DFT results

crystal	system	method	remark	result
binding of C6H18N4 to [In(H2O)6]³⁺ in water to give [In(C6H18N4)(H2O)2]³⁺ and 4 H2O	ligand, in any protonation state: triethylenetetramine	r2SCAN-D4/SMD//B3LYP-D4 with no outer waters	the same calculation in ωB97M-V/SMD missed its lab check; the method's mean absolute error on like measurements is 10.1 log units	log K for binding at 25 °C 33.0
the aqueous equilibrium [Mn(H2O)6]³⁺ + NO3⁻ ⇌ [Mn(HNO3)(OH)(H2O)4]²⁺ + H2O	ligand, in any protonation state: nitrate	ωB97M-V/C-PCM//B3LYP-D4 with no outer waters	the same calculation in ωB97M-V/SMD missed its lab check	log K for binding at 25 °C 10.8
the aqueous equilibrium [Mn(H2O)6]³⁺ + C2H4NO2⁻ ⇌ [Mn(C2H5NO2)(OH)(H2O)4]²⁺ + H2O	ligand, in any protonation state: glycinate	r2SCAN-D4/SMD//B3LYP-D4 with 12 explicit outer waters	the same calculation in ωB97M-V/SMD missed its lab check; the method's mean absolute error on like measurements is 2.9 log units	log K for binding at 25 °C 12.8
inner-sphere complexation of [FeBr(H2O)5]²⁺ with Br⁻ in water to give [FeBr2(H2O)4]⁺ and H2O	-	ωB97M-V/SMD//B3LYP-D4 with no outer waters	this method missed its lab check; the method's mean absolute error on like measurements is 9.3 log units	log K for binding at 25 °C 9.1; ΔrG° at 25 °C -51.7 kJ mol⁻¹